Calculated properties

Within HSE06 on r2SCAN geometries, a Ga atom (bonded to 4 O; 3.75 Å from the defect) at an O vacancy (charge +2; the missing O was bonded to 2 In, 1 Ga and 1 Zn; nearest metals Zn at 2.5 Å, In at 2.5 Å, Ga at 2.7 Å, In at 2.8 Å and Zn at 3.1 Å) in amorphous InGaZnO4 (a-InGaZnO4) (remark: such values missed their lab check; a learned potential made the glass) is found to have a ⁷¹Ga quadrupolar coupling constant C_Q of -20.4 MHz.